With DFT-PBEsol, we obtain for orthorhombic Ni4GaAlSn2 [Pmmm] a bulk modulus B of 148 GPa. Calculations on CsBeAs [C2/m] with PET-MAD-S 1.6 (machine-learned potential) yield a mean atomic volume of 29 Å³ per atom. With PET-OMAD-S (machine-learned potential), we obtain for Sr2LuWO6 [C2/m] (+4.5% shear strain between [100] and [010]) (remark: without LO-TO splitting) a maximum zone-center phonon frequency (no LO-TO splitting) of 761 cm^-1. With hybrid DFT (HSE06), we obtain for rhombohedral Pb3Te4 [R-3m] a D(E) averaged from about 0.2 eV below to about 0.2 eV above EF of 0.484 states/eV per atom. Calculations on monoclinic BiNbO4 (bismuth orthoniobate) [C2/c] with MS1 yield a reciprocal of the direction-averaged inverse hole effective mass of 0.717 m_0. With SG4, we obtain for orthorhombic LaLu3O6 [Pmn2_1] a calculated VBM–CBM gap of 2.3 eV. Calculations on orthorhombic LaMoN3 [Cmcm] with SevenNet-l3i5 (machine-learned potential) yield a ΔEf of -0.9 eV/atom. Calculations on orthorhombic TaNbPt [Fmmm] (in the unit cell of TaNbCo) with HSE12s+SOC yield a D(E) averaged from about 0.2 eV below to about 0.2 eV above EF of 0.639 states/eV per atom.